First-principles data

According to r²SCAN, the yttrium germanide Y3Ge5 (P-62m) has a mass density of 6.07 g/cc, an energy above the convex hull of competing phases of -1 meV/atom and a density of states at the Fermi level of 0.41 per eV per atom.
At the r2SCAN+rVV10 level, sodium magnesium phosphate (P2_1/c) shows a mass density of 2.48 g/cc, an energy above the convex hull of competing phases of 43 meV/atom and an E_coh per atom of 5.26 eV per atom.
At the r²SCAN level, the titanium molybdenum aluminum carbide Ti2Mo2AlC3 (P6_3/mmc) shows a mass density of 6.28 g/cc, an energy above the convex hull of competing phases of -13 meV/atom, an E_coh per atom of 6.53 eV per atom and a density of states at the Fermi level of 0.34 per eV per atom. When Ti2Mo2AlC3 (P63/mmc) is measured, the density is 6.15 g/cm³ (ceramic, 99% dense).
At the r²SCAN level, ScGaAl2 intermetallic (P4/mmm) shows a mass density of 4.16 g/cc, an energy above the convex hull of competing phases of 1 meV/atom, an E_coh per atom of 4.01 eV per atom and a density of states at the Fermi level of 0.30 per eV per atom.
At the r2SCAN+rVV10 level, cubic cesium niobate shows a mass density of 6.55 g/cc, an energy above the convex hull of competing phases of 207 meV/atom and an E_coh per atom of 5.79 eV per atom.
At the r2SCAN+rVV10 level, the cesium indium antimonide CsInSb (P4/nmm) shows a mass density of 5.17 g/cc, an energy above the convex hull of competing phases of 61 meV/atom, an E_coh per atom of 2.56 eV per atom and a density of states at the Fermi level of 0.32 per eV per atom.
At the r2SCAN+rVV10 level, the potassium barium indium bromide KBaInBr4 (Cc) shows a mass density of 4.33 g/cc, an energy above the convex hull of competing phases of 21 meV/atom and an E_coh per atom of 3.53 eV per atom.
At the r²SCAN level, vanadium dioxyfluoride (Cc) shows a mass density of 3.44 g/cc and an E_coh per atom of 5.45 eV per atom.
At the r²SCAN level, CaSn3 intermetallic (Pm-3m) shows a mass density of 6.17 g/cc, an energy above the convex hull of competing phases of 52 meV/atom, an E_coh per atom of 3.30 eV per atom and a density of states at the Fermi level of 0.22 per eV per atom. Experimentally, it has a density of 6.01 g/cm³ (273 K).
At the GGA-PBEsol level, cubic Laves phase LaAl2 (Fd-3m) shows a mass density of 4.89 g/cc and a density of states at the Fermi level of 0.66 per eV per atom. Experiment gives it a density of 4.74 g/cm³ (X-ray density).
According to r²SCAN, InNbS2 (P63/mmc) has a mass density of 5.38 g/cc, an energy above the convex hull of competing phases of 5 meV/atom and a density of states at the Fermi level of 0.42 per eV per atom.
According to r2SCAN+rVV10, the cesium palladium platinum selenide CsPdPtSe3 (C2/m) has a mass density of 6.71 g/cc, an energy above the convex hull of competing phases of 1 meV/atom and an E_coh per atom of 3.99 eV per atom.
At the r²SCAN level, YRu2SiC (Cmcm) shows a mass density of 7.36 g/cc, an energy above the convex hull of competing phases of -75 meV/atom, an E_coh per atom of 6.49 eV per atom and a density of states at the Fermi level of 0.45 per eV per atom.
According to r²SCAN, alpha-boron oxide (P3_121) has a mass density of 2.53 g/cc, an energy above the convex hull of competing phases of -1925 meV/atom and an E_coh per atom of 6.72 eV per atom. When it is measured, the density is 2.56 g/cm³ (B2O3-I (hexagonal)) and the cohesive energy is 6.4718 eV per atom (hexagonal, 0 K).
At the GGA-PBE level, the cesium molybdenum sulfide CsMo3S3 (P6_3/m) shows a mass density of 4.92 g/cc and an E_coh per atom of 4.97 eV per atom.
At the r²SCAN level, KHg2 intermetallic (Imma) shows a mass density of 7.68 g/cc, an energy above the convex hull of competing phases of -15 meV/atom, an E_coh per atom of 0.89 eV per atom and a density of states at the Fermi level of 0.54 per eV per atom. In the lab, it shows a density of 7.95 g/cm³ (α, KHg2 type, orthorhombic).